First-principles data

compound & space group & experimental value & method & birefringence & refractive index n \\
\hline
LaNb$_{3}$O$_{6}$ & P6$_{3}$22 & - & r2SCAN, of the electrons alone, at long wavelengths & 1.025 & 2.876 \\
Na2Si2O5 & P21/c & refractive index = 1.517 (natrosilite (β), at 589 nm, middle principal value) & r2SCAN, of the electrons alone, at long wavelengths & 0.009 & 1.502 \\
Hf2TiGeO8 & I-4 & - & r2SCAN, of the electrons alone, at long wavelengths & 0.129 & 2.204 \\
NdTiTaO$_{6}$ & Pc & - & r2SCANh, of the electrons alone, at long wavelengths & 0.099 & 2.113 \\
YGaAlN3 & Cc & - & r2SCAN, of the electrons alone, at long wavelengths & 0.028 & 2.320 \\
GeNb$_{2}$O$_{5}$S & Cc & - & r2SCANh, of the electrons alone, at long wavelengths & 0.270 & 2.545 \\
3R-silver indium oxide & - & - & r2SCAN, of the electrons alone, at long wavelengths & 0.073 & 2.254 \\
Cu2BeSiTe4 & I-4 & - & r2SCANh, of the electrons alone, at long wavelengths & 0.009 & 3.035 \\